formula  case  functional  remark  charge-state transition level (−/2−) referenced to the VBM [eV]  d(E_T − E_V)/dp, -1/-2 level [meV/GPa]  pressure derivative of the (-1/-2) level depth below the conduction-band minimum [meV/GPa]
β-Ga2O3  Zn_{Ga}–Mg_{Ga} pair, lowest-energy configuration for each charge state  DD-r2SCAN  the pair may not be bound; its two charges lie on unlike sites or axes; not checked against measurements  2.38  -1  46